DFT results

When Na3HfF8 in Cmcm (-4.5% biaxial strain in the (010) plane) is calculated with DFT-PBE, the out-of-plane strain ε$_⊥$ for the (010) orientation is 1.465 %.
We ran DFT-PBE on Co2CS in Pmn21 (-0.5% biaxial strain in the (010) plane) and found that its out-of-plane strain ε$_⊥$ for the (010) orientation is 0.420 %.
We ran DFT-PBEsol on LiCuVO$_4$ in #74 (-3% biaxial strain parallel to (010)) (remark: doubtful) and found that its out-of-plane strain ε$_⊥$ for the (010) orientation is 2.294 %.
We ran PBE+D3(BJ) on CuBiSe$_2$ in #59 (+2.4% biaxial strain parallel to (010)) (remark: doubtful) and found that its out-of-plane strain ε$_⊥$ for the (010) orientation is -2.653 %.
When ZrSnO$_4$ in #65 (-3% biaxial strain parallel to (010)) is calculated with DFT-PBEsol (remark: doubtful), the out-of-plane strain ε$_⊥$ for the (010) orientation is 1.026 %.
When YSc3AlN5 in Cm (-0.5% biaxial strain in the (010) plane) is calculated with DFT-PBEsol, the out-of-plane strain ε$_⊥$ for the (010) orientation is 0.321 %.
We ran DFT-PBEsol on Ag$_4$CuNiSn$_2$ in #6 (-3.6% biaxial strain parallel to (010)) and found that its out-of-plane strain ε$_⊥$ for the (010) orientation is 4.234 %.
When AuAg3In3Ga in Amm2 (-3% biaxial strain in the (010) plane) is calculated with DFT-PBE, the out-of-plane strain ε$_⊥$ for the (010) orientation is 5.094 %.
We ran DFT-PBEsol on orthorhombic Ba2SiO4 in Pnma (+1.5% biaxial strain in the (010) plane) and found that its out-of-plane strain ε$_⊥$ for the (010) orientation is -1.104 %.